Computed values

r²SCAN gives antifluorite Li2Se in Fm-3m a nearest neighbours (Li–Se) of 2.59 Å.

r²SCAN predicts that NbV2C in Cmcm has a nearest neighbours (V–C) of 2.18 Å and a nearest neighbours (Nb–C) of 2.46 Å.

r2SCAN+U gives spinel MnCr₂O₄ a nearest neighbours (Cr–O) of 2.00 Å and a nearest neighbours (Mn–O) of 2.04 Å.

r2SCAN+rVV10 gives SnNbF₇ in P2₁/m a nearest neighbours (Nb–F) of 1.87 Å and a nearest neighbours (Sn–F) of 2.19 Å.